When the surface reaction MoOCl4_ads → MoCl4_ads + O_ads on Mo(110) with 5.3 × 10¹⁴ cm⁻² of preadsorbed H (slab area 1.12 × 10⁻¹⁴ cm² per cell) is calculated with r2SCAN+rVV10//rev-vdW-DF2 (remark: the same calculation in rev-vdW-DF2 missed its lab check on clean surfaces' barriers; the saddle has no imaginary mode on a rigid slab; any barrier to entering the layer is left out), the apparent activation barrier, referenced to the gas-phase reactant is -6.51 eV.
When the elementary step (CH3)2NNH2* → N(CH3)2* + NH2* over Ru(0001) at a PhEt precoverage of 1.3 per nm² (1.59 nm² cell, PhEt: ethylbenzene) is calculated with RPBE//rev-vdW-DF2 (remark: any barrier to entering the layer is left out), the apparent activation barrier, referenced to the gas-phase reactant is 0.46 eV.
We ran RPBE//rev-vdW-DF2 on the reaction Rh(acac)(cod)* → Rh(acac)* + cod* on Rh(211) precovered with 7.3 CO per nm² (1.78 nm² cell, acac: acetylacetonate, cod: 1,5-cyclooctadiene) (remark: DFT didn't follow the whole path) and found that its apparent activation barrier, referenced to the gas-phase reactant is 5.72 eV.
We ran optB88-vdW//rev-vdW-DF2 on CH2CHCH2 loss from Ir(CH2CHCH2)3* to give Ir(CH2CHCH2)2* and CH2CHCH2* on Ir(111) with a pre-existing adlayer of 3.1 CH2CHCH2 per nm² (slab area 1.61 × 10⁻¹⁴ cm² per cell) (remark: the same calculation in rev-vdW-DF2 missed its lab check on clean surfaces' barriers; any barrier to entering the layer is left out) and found that its apparent activation barrier, referenced to the gas-phase reactant is -0.43 eV.